Compound; Theory; Result
W Σ3(111) GB (model 2, W vacancy at the tight site); DFT-r2SCAN; "per-defect segregation energy -4.24 eV; GB energy 2.70 J/m^2; grain boundary expansion 0.333 angstrom; resistance-area product 1.078 fΩ m²"
Σ5(210) GB in Cu with S substituted at the expanded site (2× supercell); PET-MAD (a learned potential); "per-defect segregation energy -0.904 eV; grain boundary expansion 0.807 angstrom"
a Σ19(331) grain boundary in Rh with H in hole 2 and Si for its tight atom; r²SCAN (our DFT code, on a learned potential's structure, mesh ang: 48); per-defect segregation energy -0.0469 eV
second configuration of the Mo Σ19(116) GB with a loose-site vacancy and a compressed-site vacancy; DFT-r2SCAN; "per-defect segregation energy -3.08 eV; GB energy 2.17 J/m^2; grain boundary expansion 0.313 angstrom; resistance-area product 0.8349 fΩ m²"
ruthenium (21-30) grain boundary in its second configuration with the tight site vacant; r²SCAN (VASP, on a learned potential's structure, coarse mesh); "per-defect segregation energy -0.92 eV; GB energy 2.84 J/m^2"
a (11-21) grain boundary in Ru with O in hole 1 and O for its roomy atom and O for its tight atom; PET-MAD (a learned potential); "per-defect segregation energy -0.941 eV; GB energy -1.47 J/m^2; grain boundary expansion 1.37 angstrom"
Si-decorated Ir Σ27(115) grain boundary (structure II, interstitial position 1); PET-MAD (a learned potential); "per-defect segregation energy -1.16 eV; GB energy 0.549 J/m^2; grain boundary expansion 0.711 angstrom"
Σ27(115) grain boundary in Cu with C in hole 1 and S for its roomy atom and its tight atom taken out; DFT-r2SCAN; "per-defect segregation energy -0.652 eV; GB energy 0.0515 J/m^2; grain boundary expansion 1.72 angstrom; resistance-area product 0.7584 fΩ m²"